Task: estimate the r2SCAN result for C replacing Si at a (110) twin boundary in NiSi (MnP-type) (solute coverage 1.47 atoms/nm²) (remark: not checked against measurements).
Answer: segregation energy from the same sort of site in bulk NiSi (negative if bound) at the most stable site -0.52 eV